First-principles data

## the reaction AlH3(N(CH3)3)* → AlH2(N(CH3)3)* + H* on Al-terminated θ-CuAl2(001) precovered with 1.1 hfac per nm², 1.83 nm² cell, hfac: hexafluoroacetylacetonate
harmonic transition-state theory on RPBE//rev-vdW-DF2 results
remark: may be too fast, as any rise to the separated fragments isn't counted
log10 kf(200 °C) in s⁻¹: 9.3
log10 kf(300 °C) in s⁻¹: 10.0
log10 kf(400 °C) in s⁻¹: 10.5
log10 of the reactive sticking coefficient at 300 °C, neglecting site blocking by the layer: -0.2

## gas-phase protolysis Co(acac)2 + HN(CH3)2 → Co(N(CH3)2)(acac) + Hacac, Hacac: acetylacetone (enol), acac: acetylacetonate
PBE0-D3(BJ)//ωB97X-D3(BJ) results
remark: the same calculation in ωB97M-V missed its lab check on transition metals' reaction enthalpies
ΔHr(T = 298 K): 144.3 kJ mol⁻¹

## bare Co(0001), N atom (bonded to 3 Co of the surface) of adsorbed atomic N, coverage 1.19 per nm²
PBEsol ΔSCF on r2SCAN+rVV10 geometries results
remark: not checked against measurements
work-function-corrected N 1s binding energy shift vs. N with 3 bonded H neighbours in NH3 vapour (Φ of the adsorbate-free surface added): -3.65 eV

## HZO (space group Pc, monoclinic), Ga-W pair (Ga(Hf)–W(Hf)), polar orthorhombic phase, Hf and Zr in alternate (001) planes, charge -2, spin 3/2, about C1 symmetry, nucleus: Zr with 7 O at 2.04 to 2.25 Å, 3.43 Å from the atom with the most spin
HSE results
remark: hardly checked against measurements for such a metal; the isotropic part is numerically unsure by about 3 MHz; the isotropic part lacks core polarization
⁹¹Zr Fermi contact term A_iso: -5.41 MHz

## product-side complex on the gas-phase ligand-exchange pathway from GaH2(CH3) + AlH3 to GaH3 + AlH2(CH3), singlet state
ωB97M-V//ωB97X-D3(BJ) results
remark: not checked against measurements
ΔH(298 K) relative to separated reactants: -134.6 kJ mol⁻¹

## aqueous cleavage of the Si-O bond of SiH(SiH3)2-OH (a cluster model of silicon) by acid hydrolysis with H3O⁺, 3 extra explicit H2O, [etchant] = 1 M, associative pathway
DLPNO-CCSD(T)/CBS//B3LYP-D4 plus ωB97M-V/SMD solvation results
remark: this method missed its lab check; probably too high, as the hydronium must stay beside the bond
maximum Gibbs energy rise from the reactants or any minimum to a later transition state at 25 °C: 62.0 kJ mol⁻¹
common logarithm of the transition-state theory (TST) rate per bond per second in 1 molar etchant at 25 °C: 1.9

## β-Si3N4(0001) with 6.0 NH2 and 6.0 NH per nm², following addition of 5.3 HCl per nm², one impact of a neutral 25 eV Ar atom, along the surface normal, aiming point 0.1 Å from the uppermost Si atom, trajectory missing H 4.1 Å above the top by 1.22 Å and H 3.1 Å above the top by 0.33 Å, 0 K slab, depth d > 0 below the host's highest atom, d < 0 above it
r2SCAN molecular dynamics results
remark: the total energy wasn't well conserved; one trajectory, not a mean
ΔE_pot at 35.6 fs: 3.29 eV
ΔE_pot at 45.7 fs: 5.28 eV
ΔE_pot at 82.1 fs: 9.87 eV
ΔE_pot at 158.3 fs: 13.27 eV
ΔE_pot at 228.5 fs: 9.77 eV
ΔE_pot at 271.9 fs: 9.71 eV

## a-InGaZnO (In:Ga:Zn = 2:3:1), Ga atom (with a share of the trapped electrons; neighbours O at 1.85, 1.95 and 2.01 Å; nearest metal In at 2.55 Å; 2.34 Å from the defect) at an O vacancy holding one H (charge -1; as H on metal; the missing O was bonded to 2 In, 1 Ga and 1 Zn; nearest metals In at 1.7 Å, Zn at 2.2 Å, Ga at 2.3 Å, In at 3.1 Å and Ga at 3.4 Å)
r²SCAN results
remark: not checked against measurements; a learned potential made the glass; it may ionize in a larger cell; metals trap two of the electrons, and in HSE06 such forms are almost never as stable as charge +1; without the cell's charged background, about 0.2 eV higher per unit of positive charge; with the core hole its sign may differ
initial-state contribution to the Ga 1s binding energy shift from the average over Ga atoms in the defect-free film: -0.38 eV
Ga 1s binding energy shift in the initial-state approximation, relative to the same atom without the defect: 0.13 eV

## Lu-for-W substitution in a freestanding 2H-phase WS2 monolayer
HSE results
remark: such sites, shapes and spins missed their lab check
nearest-neighbor distance of the Lu atom (to S) in the +1 charge state: 2.56 Å
Bader (QTAIM) charge of the Lu atom, q = +1: 1.78 e
M_tot (spin only, q = 0): 1 μB
nearest-neighbor distance of the Lu atom (to S) in the 0 charge state: 2.57 Å
Bader (QTAIM) charge of the Lu atom, q = 0: 1.76 e
nearest-neighbor distance of the Lu atom (to S) in the -1 charge state: 2.56 Å

## a-InGaZnO (In:Ga:Zn = 2:1:2), O atom (bonded to 1 In and 3 Zn at 1.96 to 2.16 Å), sample 6, generated by quenching, no defect introduced
r²SCAN results
remark: such values missed their lab check; a learned potential made the glass
¹⁷O quadrupole coupling C_Q (eQV_zz/h): 3.26 MHz
asymmetry parameter of the nuclear quadrupole interaction: 0.38

## magnesium oxide (space group Fm-3m, cubic), F-Na pair (F(O)–Na(Mg)), charge 0, atom: F with 5 Mg at 2.09 to 2.22 Å and 1 Na at 2.22 Å, part of the defect
HSE06 ΔSCF on r2SCAN geometries results
remark: such values missed their lab check, which had only other elements
F 1s core-level shift with respect to F_O in the +1 charge state: -0.59 eV

## B4 zinc oxide, substitutional Mo on the Zn site (Mo(Zn)), q = +3, S = 1/2, approximate Cs symmetry
DD-PBE0 on HSE06 geometries results
summed spin population Σρ(Mo): 0.79 electrons
summed spin population Σρ(O): 0.18 electrons
summed spin population Σρ(Zn): 0.03 electrons

## tetragonal SrTiO3(001) with SrO termination, initially bare, after uptake of 2.5 HCl/nm², 1.21 nm² slab cell
r2SCAN+rVV10 results
remark: from a provisional projection
avg. ICOHP (Sr–O back bonds, intact), before modification, surface Sr binding 1 added Cl: -0.63 eV
mean ICOHP of the intact Sr–O back bonds after modification, for surface Sr bonded to 1 added Cl: -0.55 eV

## amorphous HfO2 film on amorphous In3GaZn2O8, N on O's site with added H (charge +5; spin moment 1 μB; 1.8 Å into the amorphous In3GaZn2O8 from the interface; nearest its centre are O at 1.7 Å, H at 1.8 Å and N at 1.8 Å) in a stack
PBEsol on HSE06 geometries results
remark: atoms' shifts narrowly missed their lab check; one small model of the interface; includes a wider rearrangement of the stack; atoms move off their sites
change in initial-state O 1s binding energy caused by the defect at one atom 1.7 Å from its centre: 1.14 eV
change in initial-state In 3d binding energy caused by the defect at one atom 1.9 Å from its centre: 0.84 eV
change in initial-state Zn 2p binding energy caused by the defect at one atom 2.0 Å from its centre: 1.10 eV
change in initial-state O 1s binding energy caused by the defect at one atom 2.2 Å from its centre: 2.73 eV
change in initial-state O 1s binding energy caused by the defect at one atom 2.3 Å from its centre: 0.70 eV
change in initial-state O 1s binding energy caused by the defect at one atom 2.4 Å from its centre: 1.65 eV

## amorphous InZnO_x (In/Zn = 1/3), Zn atom (with a share of the trapped electrons; neighbours O at 1.96, 2.06 and 2.08 Å; nearest metal Zn at 2.62 Å; 1.84 Å from the defect) at an O vacancy holding one H (charge -1; as H on metal; the missing O was bonded to 1 In and 3 Zn; nearest metals In at 1.5 Å, Zn at 1.8 Å, Zn at 1.9 Å, Zn at 2.2 Å and In at 3.3 Å)
HSE06 on r2SCAN geometries results
remark: such values missed their lab check; a learned potential made the glass; it may ionize in a larger cell; metals trap two of the electrons, and in HSE06 such forms are almost never as stable as charge +1
⁶⁷Zn NMR quadrupolar coupling parameter C_Q: 14.6 MHz
asymmetry parameter of the nuclear quadrupole interaction: 0.75

## wz-Zn0.67Mg0.33O with Sc and compensating vacancies on 12.5% and 6.25% of the cation lattice sites, respectively, fully relaxed, single Zn23Mg16Sc6O48 SQS, single domain
r²SCAN results
remark: not checked against measurements; functionals disagree widely
e33: 2.12 C/m²

## a shorted capacitor of polar (Pca21) Hf0.5Zr0.5O2 (001) on Ti-ended TiN(111) and under Ta(110), 8 cation planes thick, ordered alloy, rock-salt TiN and bcc Ta strained to fit the film, abrupt single-domain model, polarization counted from cubic fluorite, polarized toward the top interface
spin-polarized r2SCAN+rVV10 on geometries relaxed without spin results
remark: the same calculation in HSE06 missed its lab check
electron barrier Φe at the interface with negative bound polarization charge: 0.98 eV
n-type Schottky barrier with polarisation pointing towards the interface: 1.71 eV
φBp at the interface where P points from the electrode into the film: 3.65 eV
p-type Schottky barrier with polarisation pointing towards the interface: 2.92 eV

## gas-phase dissociative ionization e⁻ + BMe3(SMe2) → BMe2(SMe2)⁺ + CH3 + 2 e⁻
CCSD(T)//ωB97X-D3(BJ) results
remark: not checked against measurements
0 K thermochemical threshold energy: 8.72 eV

## monoclinic hafnium oxide (space group P21/c, monoclinic), W-Zr pair (W(Hf)–Zr(Hf)), charge 0, spin 1, about C1 symmetry, nucleus: Hf with 7 O at 2.04 to 2.25 Å, 3.41 Å from the atom with the most spin
DD-PBE0 on HSE06 geometries results
site spin magnetisation (Voronoi-cell integration): 0.005 electrons

## amorphous CaMgSi2O6, one H2O molecule, at one cell's bottleneck, centred 1.51 Å from the nearest atom of the undisturbed glass, closest contact H to O 1.24 Å
r2SCAN on r2SCAN+rVV10 geometries results
remark: not checked against measurements; a learned potential made the glass; bonds of the glass change; for the intact gas, which may also react with the glass; the gas reacts beyond the saddle; a lower path may be missing
permeation barrier (highest point on the lowest-barrier path through the glass, relative to the free gas): 0.90 eV
activation energy for diffusion, from the most stable site to the top of the easiest path through the glass: 1.93 eV

## PtAl (space group P213, cubic), self-supporting film (orientation (100), thickness 4.88 nm), 40 atomic layers, both surfaces Al/Pt-terminated and cut 0.92 Å above the next Al/Pt plane, T = 300 K, transport along the higher-conductivity in-plane <100> direction
PBEsol on rescaled r2SCAN geometries results
remark: not checked against measurements
ballistic-limit G/W: 10.5 G₀/nm
area-normalized ballistic conductance: 0.167 ×10¹⁵ S/m²
per-area ballistic conductance ratio (G/A)/(G/A)_bulk: 0.798
σ/σ_bulk (same constant τ): 0.724

## gaseous Hf(EtCp), name: (ethylcyclopentadienyl)hafnium
CCSD(T)//ωB97X-D3(BJ) results
remark: not checked against measurements; spin-contaminated; a ground state's spin is unsure
adiabatic ionization energy (AIE): 6.03 eV
adiabatic electron affinity EA_ad: 0.40 eV

## reactant complex of the gas-phase protolysis MoHCp(CO)3 + HCOOH → MoH(HCOO)(CO)3 + CpH, singlet state
ωB97X-D3(BJ) results
H–C separation for the bond created by the reaction: 3.05 Å
hydrogen-carbon bond order from Mayer analysis for the bond that the reaction forms: 0.00

## amorphous GaZnO_x (Ga/Zn = 1/1), Zn atom (with a share of the trapped electrons; neighbours O at 1.85 and 2.33 Å; nearest metal Ga at 2.40 Å; 2.17 Å from the defect) at an O vacancy holding one H (charge -1; as H on metal; the missing O was bonded to 2 Ga and 1 Zn; nearest metals Ga at 1.7 Å, Ga at 2.0 Å, Zn at 2.2 Å, Ga at 3.6 Å and Ga at 3.6 Å)
r²SCAN results
remark: such values missed their lab check; a learned potential made the glass; metals trap two of the electrons
⁶⁷Zn NMR quadrupolar coupling parameter C_Q: -54.0 MHz
asymmetry parameter of the nuclear quadrupole interaction: 0.42